Crystal, Case, Functional, Remark, Result
CH3 adsorbed on the Mo(110) surface with 2.3 preadsorbed acetylacetonate ligands per nm², "1.75 nm² cell, acac: acetylacetonate", r2SCAN+rVV10//rev-vdW-DF2, the same calculation in rev-vdW-DF2 missed its lab check on clean surfaces; the layer has a lower arrangement that the search missed, adsorption energy E_ads (negative = bound) -2.63 eV
HfCp(NMe2)3 adsorbed on a free monolayer of WS2, "intact molecule, surface coverage 0.72 nm^-2", RPBE-D3//r2SCAN+rVV10, not checked against measurements, adsorption energy (negative if bound) -0.86 eV
"Pt(MeCp)Me3 adsorbed on aminated monoclinic HfO2(001), with 3.8 bridging NH2 and 3.8 bridging OH per nm²", "coverage 0.95 per nm², intact", r2SCAN+rVV10, "not checked against measurements; the surface is metastable, as it has a lower form", adsorption energy (negative if bound) -0.71 eV
"GaMe3 adsorbed on Ge(110), with one H on each top Ge atom", "intact molecule, surface coverage 0.74 nm^-2", RPBE-D3//r2SCAN+rVV10, not checked against measurements, adsorption energy (negative if bound) -0.40 eV
atomic I on Cl-precovered Rh(111) (7.0 Cl/nm²), slab cell with a surface area of 1.01 nm², RPBE//rev-vdW-DF2, the same calculation in rev-vdW-DF2 missed its lab check on clean surfaces, "adsorption energy E_ads (negative = bound) -1.31 eV; change in adsorbate binding energy from the clean surface (positive = weakened, negative = strengthened) 1.33 eV"
surface-bound HN(CH3)2 on aluminum-terminated Ni2Al3(10-11), -, rev-vdW-DF2, this method missed its lab check, "adsorption energy E_ads (negative = bound) -1.34 eV; E_form (ref. CH4(g), NH3(g), H2(g)) 0.55 eV"
Al(CH3)2Cl adsorbed on Al-terminated θ-CuAl2(001) precovered with 2.2 hfac per nm², "1.83 nm² cell, hfac: hexafluoroacetylacetonate", r2SCAN+rVV10//rev-vdW-DF2, the same calculation in rev-vdW-DF2 missed its lab check on clean surfaces; the layer rearranges into a lower form than its reference; the layer has a lower arrangement that the search missed; the search may have missed a lower arrangement of the layer, adsorption energy E_ads (negative = bound) -1.23 eV
Br adatom on Si-terminated TaSi2(10-12) at an Br precoverage of 7.9 nm⁻², slab cell with a surface area of 1.53 nm², optB88-vdW//rev-vdW-DF2, "the same calculation in rev-vdW-DF2 missed its lab check on clean surfaces; the surface itself rearranges; the layer rearranges into a higher form than its reference, and a lower one may exist; an adsorbed state may be short-lived; the layer has a lower arrangement that the search missed; may include a further rebuilding of the surface", "adsorption energy E_ads (negative = bound) -1.63 eV; change in adsorbate binding energy from the clean surface (positive = weakened, negative = strengthened) 1.49 eV"
H2O2 adsorbed on bare Cu(100), "coverage 0.99 per nm², intact", r2SCAN+rVV10, "this method missed its lab check; at best metastable, as a reacted form is lower in r2SCAN+rVV10", adsorption energy (negative if bound) -0.62 eV
EtOH adsorbed on α-cristobalite SiO2(101) with 4.9 Si-H per nm², "intact molecule, surface coverage 0.61 nm^-2", ωB97M-V//r2SCAN+rVV10, not checked against measurements, adsorption energy (negative if bound) -0.38 eV
"CHCNH2 on η2-CuAl(001), Al/Cu termination, axes chosen so that b < c < a", -, r2SCAN+rVV10//rev-vdW-DF2, the same calculation in rev-vdW-DF2 missed its lab check, "adsorption energy E_ads (negative = bound) -2.66 eV; E_form (ref. CH4(g), NH3(g), H2(g)) 2.92 eV"
Co(acac)3 adsorbed on Si-terminated CoSi2(111) precovered with 6.1 H per nm², "1.49 nm² cell, acac: acetylacetonate", optB88-vdW//rev-vdW-DF2, the same calculation in rev-vdW-DF2 missed its lab check on clean surfaces, "adsorption energy E_ads (negative = bound) -0.90 eV; change in adsorbate binding energy from the clean surface (positive = weakened, negative = strengthened) 0.18 eV"
CH4 adsorbed on Al-terminated γ-TiAl(110) precovered with 4.4 Al(CH3) per nm², slab cell with a surface area of 1.37 nm², optB88-vdW//rev-vdW-DF2, the same calculation in rev-vdW-DF2 missed its lab check on clean surfaces, "adsorption energy E_ads (negative = bound) -0.21 eV; change in adsorbate binding energy from the clean surface (positive = weakened, negative = strengthened) -0.07 eV"
"Mo(C6H6)2 adsorbed on Si(100)-(2×1), with one OH and one H on each dimer, and every OH on the same side of the row", "coverage 0.85 per nm², intact", ωB97M-V//r2SCAN+rVV10, "not checked against measurements; the surface is metastable, as it has a lower form", adsorption energy (negative if bound) -0.98 eV
"SiH3(NMe2) adsorbed on fluorinated monoclinic ZrO2(001), with 7.5 bridging F per nm²", "intact molecule, surface coverage 0.93 nm^-2", RPBE-D3//r2SCAN+rVV10, not checked against measurements, adsorption energy (negative if bound) -0.99 eV
atomic I adsorbed on Si-terminated C54-TiSi2(111) precovered with 5.9 I per nm², slab cell with a surface area of 1.36 nm², r2SCAN+rVV10//rev-vdW-DF2, the same calculation in rev-vdW-DF2 missed its lab check on clean surfaces; the surface itself rearranges; the layer has a lower arrangement that the search missed, "adsorption energy E_ads (negative = bound) -2.04 eV; change in adsorbate binding energy from the clean surface (positive = weakened, negative = strengthened) 0.41 eV"